First-principles data

At the r2SCAN+rVV10 level, InCuSrSe₃ (P2₁/m) shows an n-type DOS effective mass of 0.18 m_e, a N_C (300 K) of 2e+18 cm^-3, an energy distance from the lowest conduction band to the next of 0.38 eV, a m_h* of 1.0 m_e, a valence-band density-of-states effective mass of 4.0 m_e and an effective valence band density of states (300 K) of 2e+20 cm^-3.